DFT results

| compound | space group | system | method | remark | result |
|---|---|---|---|---|---|
| Pb6Se5Te | Pmmm | As_Se (site 2 of 3), 1 out of 20 | PET-OMat-S (machine-learned potential) | - | substitutional energy 1.36 eV |
| (010)-oriented PdNiSn4 surface | P21/c | 10.4 Å thick film | DFT (r2SCAN) | - | mean NN distance 2.588 Å; distance between the top and bottom atomic planes of the slab 9.038 Å; shortest interatomic distance d_min 2.512 Å |
| (010)-oriented InGa2AsSb2 surface | Cm | 4.3 Å thick film | DFT (LDA) | doubtful: it includes the strain energy of another functional's geometry | specific surface energy 0.53 J/m2 |
| Cd5ZnS2Se4 | P31m | (10-10) surface, 6.3 Å film | DFT (r2SCAN) | - | mean NN distance 2.478 Å; distance between the top and bottom atomic planes of the slab 4.439 Å; shortest interatomic distance d_min 2.454 Å |
| K2NaInI4 | P2/m | Br_I (next to 1 In, 3 K and 2 Na), 12.5% Br doping | r²SCAN0+SOC | - | calculated maximum gap around the Fermi energy 4.249 eV; calculated energy gap between occupied and unoccupied states 4.249 eV |
| IrNi5 | Amm2 | - | MS-PBEl | - | calculated band gap Eg 0.00 eV |
| (11-20)-oriented KLiRhF6 surface | P312 | 10.5 Å thick film | r²SCAN+D3(BJ) | - | net magnetic moment μ 0.11 μ_B/atom |
| InGaAl2N4 | I-4 | Hg_Al (site 1 of 2), 1 out of 8 | DFT-PBEsol | doubtful | total magnetic moment per cell 0.332 μB; largest local magnetic moment (spin contribution) 0.053 μB |
| Ta3MnIr4 | Cmmm | - | DFT-PBEsol | - | average volume per atom 15.0 A^3/atom |
| Nd2BiSb3O8I2 | I4mm | - | SevenNet-0 (machine-learned potential) | - | average volume per atom 18.7 A^3/atom |
| CaAg4ZnGa2 | R-3m | - | HISS | - | DOS within ~0.2 eV of EF 0.273 states/eV per atom |
| URhIn | P-62m | - | PET-OMat-S (machine-learned potential) | doubtful: it relaxed to a cell whose proportions differ from the given one's by over 8% | average volume per atom 21.2 A^3/atom |
| Mg3HfIn4 | C2/m | Cd_Mg (next to 4 Hf and 8 In), 1 out of 12 | DFT-PBEsol | - | DOS within ~0.4 eV of EF 0.475 states/eV per atom |
| YScRhPt | P4mm | neutral Sc_Y, supercell size: 32 atoms, reference: pure elements | PET-OMat-S (machine-learned potential) | - | formation energy E_f -0.07 eV |
| (110)-oriented YSc2Ni3 surface | P4/mmm | 9.0 Å thick film | DFT (LDA) | - | DOS within ~0.2 eV of EF 0.702 states/eV per atom |
| CdHg4Te5 | I-4 | - | r²SCAN+SOC | - | calculated energy gap between occupied and unoccupied states 0.000 eV |